Calculated properties

- CuPt-ordered GaP0.5As0.5: GGA-PBEsol Debye temperature ΘD from the average sound velocity 377.2 K
- BaLaIn4 (P6/mmm): r²SCAN density of states within about 0.4 eV of the Fermi energy 0.701 states/eV per atom, highest Gamma-point phonon wavenumber of the calculated cell 149.8 cm^-1